Simulation summary

- Fm-3m Au(111) on a P-3m1 SrMg2As2(10-11) substrate, fit 3: r²SCAN+rVV10 minimum atom–atom distance between film and substrate 2.59 Å, interface dipole 2.13 eV
- P4/mbm Nb3Si2(100) on a R-3m KTbS2(0001) substrate: r²SCAN+rVV10 minimum atom–atom distance between film and substrate 2.77 Å, interface dipole 3.65 eV
- P6/mmm TaB2(10-11) on a Fm-3m BaSe(100) substrate: r²SCAN+rVV10 minimum atom–atom distance between film and substrate 2.87 Å, interface dipole 1.77 eV
- Fm-3m Rh(110) on an I-42d CuAlS2(110) substrate: r²SCAN+rVV10 minimum atom–atom distance between film and substrate 2.22 Å, interface dipole -0.368 eV
- Fm-3m Au(110) on an I-42d ZnSiAs2(101) substrate: r²SCAN+rVV10 minimum atom–atom distance between film and substrate 2.33 Å, interface dipole 0.378 eV
- R-3m LiPb(11-20) on a R3m MoS2(0001) substrate: r²SCAN+rVV10 minimum atom–atom distance between film and substrate 2.56 Å, interface dipole -0.909 eV
- P4/mmm NbRu(101) on Pnma BaSi2O5(100): r²SCAN+rVV10 minimum atom–atom distance between film and substrate 2.20 Å, interface dipole 4.04 eV
- Fm-3m Rh(111) on a F-43m AlAs(111)A substrate: r²SCAN+rVV10 minimum atom–atom distance between film and substrate 2.37 Å, interface dipole 0.0515 eV